Bi₂TeO₅(100) [Aem2] with an YSi(001) [Cmcm] overlayer
functional: r2SCAN+rVV10 with HSE06 band edges
remark: this method failed a lab check: a barrier's change between two metals on one substrate
ΦBn: 0.162 eV
ΦBp: 2.93 eV